Calculated properties

Within r2SCAN+rVV10, a film of Ru (0001) on rhombohedral perovskite-structured LaAlO₃ (101̄0) (remark: this method failed a lab check: a work of adhesion's change between two substrates) is found to have a reversible work per unit area to separate the interface into two free surfaces of 1.15 J/m^2, an interfacial work of adhesion (bounded above by 2γ of the metal) of 1.15 J/m^2 and an equilibrium wetting angle θ_eq of 130 deg.

a RbI (100) (Fm3̄m)/Zr₃GeO₈ (001) (I4̄2m) junction was studied in r2SCAN+rVV10, where its work per unit area to separate the interface into two free surfaces equals 0.389 J/m^2, its minimum distance across the interface d_min equals 3.09 angstrom and its dipole potential step across the interface equals -1.05 eV.

Within r2SCAN+rVV10 with HSE06 band edges, Cu (111) (Fm3̄m) deposited on GeF₂ (101) (P2₁2₁2₁) (remark: this method failed a lab check: a barrier's change between two metals on one substrate) is found to have an electron Schottky barrier of 2.02 eV and a hole Schottky barrier of 3.12 eV.

WSi₂ on top of BeTe (110) was studied in DFT-r2SCAN, where its γ_int equals 2.19 J/m^2.